First-principles data

With r2SCAN+D3(BJ), we obtain for an ultrathin sheet of monoclinic Bi<sub>2</sub>Sb<sub>4</sub>S<sub>4</sub>Te<sub>5</sub> (Cm, no. 8) (2 layers) an ionization potential (IP) of 5.09 eV.
Calculations on the (010) surface of Ga3Al2P4Sb (Imm2) (7.9 Å film) with r²SCAN yield an ionization potential (IP) of 4.93 eV.
Calculations on S substituting for O in a sheet of Ge2O3 (1 in 18) with rMS-RPBEl (remark: doubtful) yield an ionization potential (IP) of 5.88 eV.
Calculations on the (100) surface of CaB2C2 (I4/mcm) (5.3 Å film) with GGA-PBEsol yield an ionization potential (IP) of 4.87 eV.